Calculated properties

Al2S2Se (space group #109), neutral missing sulfur atom (V_S), 40-atom supercell, referenced to the pure elements; AM05 (remark: doubtful: it includes the strain energy of another functional's geometry); defect formation enthalpy ΔHf 3.39 eV
SnGa2ZnN4 (space group #82), neutral tin antisite on the zinc site (Sn_Zn), 40-atom supercell, referenced to the pure elements; SevenNet-0 (machine-learned potential); defect formation enthalpy ΔHf 1.00 eV
scandium(III) fluoride (ScF3) (space group #167), neutral missing scandium atom (V_Sc), 32-atom cell, F-rich growth conditions; MS1 (remark: doubtful: it includes the strain energy of another functional's geometry); defect formation enthalpy ΔHf 3.21 eV
Cd7S5Se2 (space group #119), neutral missing cadmium atom (V_Cd) (site 1 of 4), 28-atom supercell, referenced to the pure elements; r2SCAN+D3(BJ) (remark: doubtful: it includes the strain energy of another functional's geometry); defect formation enthalpy ΔHf 4.35 eV
Al4Y4O11 (space group #6), neutral missing aluminum atom (V_Al) (5-fold site), 38-atom supercell, referenced to the pure elements; PET-OMat-S (machine-learned potential); defect formation enthalpy ΔHf 1.57 eV
Sn3GeO8 (space group #21), neutral missing tin atom (V_Sn) (site 1 of 2), 36-atom supercell, referenced to the pure elements; MACE-MPA-0 (machine-learned potential); defect formation enthalpy ΔHf 10.07 eV
Cu4NiCa (space group #187), neutral interstitial calcium (Ca_i), 36-atom supercell, referenced to the pure elements; r2SCAN; defect formation enthalpy ΔHf 2.87 eV
Ga2B5N6As (space group #8), neutral missing nitrogen atom (V_N) (site 5 of 6), 42-atom supercell, referenced to the pure elements; r2SCAN; defect formation enthalpy ΔHf 3.19 eV
CuNi9Si2 (space group #123), neutral missing copper atom (V_Cu), 48-atom supercell, referenced to the pure elements; PET-OMat-S (machine-learned potential); defect formation enthalpy ΔHf 1.58 eV
Y2Ru3CoSi4 (space group P-4m2), neutral Y interstitial, 30-atom cell, from the pure elements; WC (remark: doubtful: it includes the strain energy of another functional's geometry); defect formation enthalpy ΔHf 5.22 eV
SnLa4PTe2 (space group #10), neutral tin antisite on the lanthanum site (Sn_La) (next to 1 P, 2 Sn and 3 Te), 32-atom supercell, referenced to the pure elements; r2SCAN+SOC (remark: doubtful: it includes the strain energy of another functional's geometry); defect formation enthalpy ΔHf 2.97 eV
MnCaCl6 (space group #5), neutral missing chlorine atom (V_Cl) (site 2 of 3), 32-atom supercell, referenced to the pure elements; rVV10; defect formation enthalpy ΔHf 1.33 eV
GaInPSb (space group #24), neutral indium antisite on the phosphorus site (In_P), 32-atom supercell, referenced to the pure elements; LDA (remark: doubtful: it includes the strain energy of another functional's geometry); defect formation enthalpy ΔHf 1.50 eV
Al5PSb4 (space group #82), neutral antimony antisite on the phosphorus site (Sb_P), 40-atom supercell, referenced to the pure elements; HSE06 (remark: doubtful: it includes the strain energy of another functional's geometry); defect formation enthalpy ΔHf 0.84 eV
Ca2PdAl3 (space group R-3m), neutral Ca vacancy, 24-atom cell, from the pure elements; HSE06 (remark: doubtful: it includes the strain energy of another functional's geometry); defect formation enthalpy ΔHf 1.94 eV
Zn3Cs2S4 (space group #72), neutral missing zinc atom (V_Zn) (site 1 of 2), 36-atom supercell, referenced to the pure elements; HSE06 (remark: doubtful: it includes the strain energy of another functional's geometry); defect formation enthalpy ΔHf 4.89 eV
4H-CrBaO3, neutral missing oxygen atom (V_O) (site 2 of 2), 40-atom supercell, referenced to the pure elements; PBEsol (remark: not the ground state); defect formation enthalpy ΔHf 3.38 eV
Rh2ZnGe (space group Fm-3m), neutral Ge-on-Zn antisite, 32-atom cell, from the pure elements; r2SCAN+SOC; defect formation enthalpy ΔHf 1.13 eV
Ni12Pt2Si7 (space group #174), neutral missing platinum atom (V_Pt) (site 1 of 2), 42-atom supercell, referenced to the pure elements; r2SCAN; defect formation enthalpy ΔHf 1.00 eV
Ga2AlN2P (space group P63mc), neutral Al vacancy, 36-atom cell, from the pure elements; MS0 (remark: doubtful: it includes the strain energy of another functional's geometry); defect formation enthalpy ΔHf 5.18 eV
In4AuNi (space group #123), neutral missing nickel atom (V_Ni), 24-atom supercell, referenced to the pure elements; GAM (remark: doubtful: it includes the strain energy of another functional's geometry); defect formation enthalpy ΔHf 0.85 eV
NiBa4O6 (space group #167), neutral lithium interstitial defect (Li_i), 44-atom supercell, referenced to the pure elements; GAM (remark: doubtful: it includes the strain energy of another functional's geometry); defect formation enthalpy ΔHf -0.23 eV
Ni3Co3ZrGe6 (space group #157), neutral missing cobalt atom (V_Co), 39-atom supercell, referenced to the pure elements; PBEsol; defect formation enthalpy ΔHf 0.98 eV
Mg2HgZnTe4 (space group Pm), neutral Te vacancy (next to 1 Hg and 3 Mg), 32-atom cell, from the pure elements; HSE06 (remark: doubtful: it includes the strain energy of another functional's geometry); defect formation enthalpy ΔHf 2.36 eV